Calculations on a single Zn atom adsorbed at a close-packed step of Ir(100) with RPBE yield an E<sub>step</sub> − E<sub>terrace</sub> (adatom at the lower step edge) of -0.116 eV.